Calculated properties

compound  symmetry  case  theory  energy in PBE above the mixture of its competing phases [meV per atom]
Nb₅Al₃B  P6₃/mcm  compare: mixture  PBE against the same mixture  17
Na3InThO5  Cm  compare: mixture  PBE against the same mixture  62